Simulation summary

We ran HSE06 on C1 Sc1 Te1 Y1 [P$\bar{6}$m2, no. 187] and found that its density of states within about 0.2 eV of the Fermi energy is 0.108 states/eV per atom, its G$_H$ is 63.30 GPa, its modulus of elasticity (Hill average) is 156.9 GPa, its elastic constant C$_{11}$ is 172.3 GPa, its elastic constant C$_{12}$ is 64.03 GPa and its elastic constant C$_{13}$ is 57.51 GPa.